Calculated properties

(101) face of α-cristobalite SiO₂ carrying 4.9 F per nm² and then 3.7 added HF per nm², recoil ejection of OSiF2(OH) from the surface, kick along the outward normal to the group OSiF2(OH) as a whole, which has 1 O-Si bond to the surface and whose O lies 2.60 Å below the highest atom, 1.63 nm² cell at 0 K, one trajectory after a recoil of 12.48 eV by r²SCAN molecular dynamics → z(11.8 fs) − z(0) for OSiF₂(OH) 0.560 Å, z(22.3 fs) − z(0) for OSiF₂(OH) 1.02 Å, z(36.19 fs) − z(0) for OSiF₂(OH) 1.53 Å, z(53.39 fs) − z(0) for OSiF₂(OH) 2.01 Å, z(80.6 fs) − z(0) for OSiF₂(OH) 2.52 Å, z(116.47 fs) − z(0) for OSiF₂(OH) 3.02 Å